## CuRh₂Zr (P4/mmm, tetragonal)
GGA-PBEsol results
remark: without LO-TO splitting
maximum zone-center phonon frequency (no LO-TO splitting): 225 1/cm

## CrW₄ (I4/m, tetragonal)
GGA-PBEsol results
remark: without LO-TO splitting
maximum zone-center phonon frequency (no LO-TO splitting): 271 1/cm

## BeS₂Zn (P-4m2, tetragonal), P = 1.5 GPa
GGA-PBEsol results
remark: without LO-TO splitting
maximum zone-center phonon frequency (no LO-TO splitting): 579 1/cm

## ordered LiBaP₀.₅As₀.₅ (P-6m2, hexagonal)
GGA-PBEsol results
remark: without LO-TO splitting
maximum zone-center phonon frequency (no LO-TO splitting): 358 1/cm

## AgCo₃Ni₂ (P4/mmm, tetragonal)
GGA-PBEsol results
remark: without LO-TO splitting
maximum zone-center phonon frequency (no LO-TO splitting): 264 1/cm

## Ag₄Au₃CuP₄ (I-42m, tetragonal)
HSE06 results
remark: without LO-TO splitting
maximum zone-center phonon frequency (no LO-TO splitting): 307 1/cm

## CdZn4Se5 (R3m)
r²SCAN results
remark: without LO-TO splitting
maximum zone-center phonon frequency (no LO-TO splitting): 240 1/cm

## BaCaMg (I4mm, tetragonal), +2% biaxial strain in (110), no Poisson relaxation
HSE06 results
remark: without LO-TO splitting
maximum zone-center phonon frequency (no LO-TO splitting): 172 1/cm